La₂NSe (space group R3m)
functional: r²SCAN
average net Bader charge per La atom: 1.57 e
average net Bader charge per N atom: -1.84 e
average net Bader charge per Se atom: -1.30 e